Calculated properties

compound, symmetry, theory, theoretical smallest valence-to-conduction band gap at the same k-point [eV]
In3AlAs2P2, P3m1, r2SCAN+D4, 1.005